DFT results

[GGA-PBEsol] BaSrTi2O6 [Amm2], -1% uniaxial strain along [100]: lattice constant a = 7.766 Å, lattice constant b = 5.607 Å, lattice constant c = 5.624 Å, density = 5.651 g/cm³, mean distance to the nearest neighbour = 2.055 Å, shortest distance from Ba to its first shell of neighbours = 2.743 Å
[r²SCAN] hexagonal Mn₅Si₃ [P6₃/mcm], +1.5% biaxial strain in the (0001) plane: density of states within about 0.4 eV of the Fermi level = 0.946 states/eV per atom, energy relative to the unstrained cell = 7.714 meV/atom, mean in-plane stress, positive in tension = 7.832 GPa
[PET-MAD-S 1.6 (machine-learned potential)] orthorhombic TiWSn₄ [Fdd2], +4.5% biaxial strain in the (001) plane: volume = 22.4 Å³/atom
[DFT-LDA] rhombohedral Mg₃Al₂O₆ [R3m]: calculated band gap = 3.61 eV
[PET-MAD-S 1.6+D3(BJ) (machine-learned potential)] rhombohedral CsGeCl3 [R3m]: volume = 31.3 Å³/atom
[DFT-LDA] orthorhombic CoRuGeSi [Pmn2₁]: density of states within about 0.2 eV of the Fermi level = 0.620 states/eV per atom, spin polarisation near the Fermi level = -6.77 %, largest spin moment on one atom = 0.309 μB
[SevenNet-l3i5+D3(BJ) (machine-learned potential)] Ga2CS [R3m]: bulk modulus = 107 GPa
[PET-OMAD-S (machine-learned potential)] Sn3Ge3N8 [C2], +0.5% uniaxial strain along [100]: volume = 13.0 Å³/atom
[PW91] rhombohedral Mg₂Ni₃P [R-3m], +1.5% uniaxial strain along [0001], other dimensions held: density of states within about 0.2 eV of the Fermi level = 0.522 states/eV per atom
[GGA-PBEsol] tetragonal HfZr₂NbO₈ [P-4m2]: lattice constant a = 3.565 Å, lattice constant c = 10.22 Å, density = 7.438 g/cm³, mean distance to the nearest neighbour = 2.062 Å, shortest distance from Zr to its first shell of neighbours = 2.071 Å, longest distance from Zr to its first shell of neighbours = 2.073 Å
[PET-OMat-S (machine-learned potential)] VNbO4 [I-4m2], -2.25% uniaxial strain along [001]: volume = 12.8 Å³/atom
[GGA-PBEsol] tetragonal PbCaVO₄ [I4mm]: magnetic moment = 0.12 μB/atom